- Fe13Si2 [P-1]: r2SCAN formation enthalpy -0.1 eV/atom
- tetragonal NiPt₅Cu₄ [P4/mmm, No. 123]: r2SCAN formation enthalpy -0.2 eV/atom
- monoclinic C₁₄H₈Cl₂N₄O₂ [C2/m, No. 12]: r2SCAN+rVV10 formation enthalpy -0.1 eV/atom
- monoclinic Sr₃Mg₂As₄ [C2/m, No. 12]: r2SCAN+rVV10 formation enthalpy -1.2 eV/atom
- monoclinic CrCl₃·6H₂O [C2/c, No. 15]: r2SCAN+U+rVV10 formation enthalpy -1.2 eV/atom; vs observed: formation enthalpy -2430 kJ/mol for CrCl3(H2O)6 ([Cr(H2O)4Cl2]Cl·2H2O isomer, 298 K)
- tetragonal EuAu₂GeSi [I4mm, No. 107]: r2SCAN formation enthalpy -0.6 eV/atom
- rhombohedral Y₃Ni₇Zn₂ [R3̄m, No. 166]: r2SCAN formation enthalpy -0.4 eV/atom
- BaPd2In [R-3m]: r2SCAN formation enthalpy -0.7 eV/atom
- orthorhombic Ca₆Ga₅Al [Cmmm, No. 65]: r2SCAN formation enthalpy -0.4 eV/atom
- tetragonal Ta₃RhIr₂ [P4/mmm, No. 123]: r2SCAN formation enthalpy -0.6 eV/atom
- triclinic AuGaTe₂ [P1, No. 1]: r2SCAN+rVV10 formation enthalpy -0.2 eV/atom
- tetragonal SrSbS₂F [P4/nmm, No. 129]: r2SCAN+rVV10 formation enthalpy -2.0 eV/atom